Computed values

crystal  space group  case  method  remark  net magnetic moment μ [μ_B/atom]  measured
GdMnSi  #129  +1% biaxial strain in the (100) plane  r²SCAN  -  3.2  unstrained GdMnSi (PbFCl type, P4/nmm): saturation moment per atom 1.7 μB (77 K, magnetisation)
SiMnSe4  #12  -0.5% biaxial strain in the (100) plane  HSE  -  0.5  -
K2MnS2  #72  +1.5% uniaxial strain along [100]  LAK  -  1.0  -
CrMoPt2Ni12  #65  +4.5% shear strain between [001] and [010]  GGA-PBEsol  -  0.1  -
MnFe4Pt3  Pm  -  rMS-RPBEl  -  0.0  -
CaFeSi2O6  #15  spins alternating (001) planes  GGA-PBEsol  -  0.0  -
U2NiZnSn2  #187  +3% biaxial strain in the (0001) plane, other dimensions held  PBEsol+SOC  -  0.8  -
V2Ni5Pd5  #47  on the lattice of Nb2Ni5Pd5  r²SCAN  doubtful  0.1  -
Ru2FeAl  #225  spins tetrahedral  GGA-PBEsol  -  0.0  -
Sc3FeS6  #148  spins ferromagnetic  GGA-PBEsol  -  0.1  -
GdSH  P4/nmm  at 6 GPa  r2SCAN+SOC  -  2.3  -
HfFe4Zr  #216  +2% uniaxial strain along [001], other dimensions held  GAM  -  1.2  -
CoPtMn2  #119  -  HSE  -  2.7  -
SrCr2O5  #11  on the lattice of SrV2O5  TASK  -  0.0  -
CrPt5  #6  +2.4% uniaxial strain along [010]  HSE  -  0.0  -
CuZnS2O8  C2/m  +0.75% biaxial strain in the (001) plane  r²SCAN  -  0.1  -